Simulation summary

GGA-PBEsol gives KSrSb (#129) an extinction coefficient at 193 nm of 1.126.